{"formula": "Ni14AlSi", "sg": "P4/mmm", "xc": "r2SCAN", "orbital-resolved DOS at E_F for Ni 3d (eV⁻¹ per Ni atom)": 1.22, "orbital-resolved DOS at E_F for Al 3p (eV⁻¹ per Al atom)": 0.17, "orbital-resolved DOS at E_F for Si 3p (eV⁻¹ per Si atom)": 0.24}
{"formula": "SbTeSe3", "sg": "P21/m", "xc": "r²SCAN+rVV10", "orbital-resolved DOS at E_F for Sb 5s (eV⁻¹ per Sb atom)": 0.14, "orbital-resolved DOS at E_F for Sb 5p (eV⁻¹ per Sb atom)": 0.11, "orbital-resolved DOS at E_F for Te 5s (eV⁻¹ per Te atom)": 0.008, "orbital-resolved DOS at E_F for Te 5p (eV⁻¹ per Te atom)": 0.66, "orbital-resolved DOS at E_F for Se 4p (eV⁻¹ per Se atom)": 0.32}